Simulation summary

Formula; Space group; Functional; Shear elastic modulus [GPa]; Elastic modulus [GPa]
SrBiVO5; P-1; r2SCAN+U; 27; 66
Sc4O5; I4/m; r2SCAN meta-GGA; 104; 259
Li2TmPd2; I4/mmm; r2SCAN meta-GGA; 25; 65
zirconium aluminum carbide (ZrAl₈C₇); No. 166; r2SCAN meta-GGA; 131; 315
BaNbO₆SrZr; No. 99; DFT (PBEsol); 89; 227
yttrium osmium fluoride (Y₁₁OsF₃₆); No. 1; r2SCAN meta-GGA; 52; 139
scandium indium telluride (Sc₃In₂Te₆); No. 12; r2SCAN+rVV10; 23; 58
AcAu₃Zn₂ intermetallic; No. 63; r2SCAN meta-GGA; 19; 54
lithium aluminum sulfide (LiAlS₂); No. 122; r2SCAN meta-GGA; 25; 63
magnesium aluminum oxide (Mg₅Al₇O₁₆); No. 10; r2SCAN meta-GGA; 88; 228
PaSc₃Ru₃ intermetallic; No. 160; r2SCAN meta-GGA; 51; 136
lithium ruthenium boride (LiRu₁₅B₂₄); No. 156; r2SCAN meta-GGA; 176; 440
YHf3N4; Cmmm; r2SCAN meta-GGA; 171; 418
As₂CrCuS₆; No. 163; r2SCAN+rVV10; 18; 46
Sc8As4Se3; C2/m; r2SCAN meta-GGA; 54; 132
scandium hafnium silicide (ScHf₃Si₄); No. 6; r2SCAN meta-GGA; 89; 221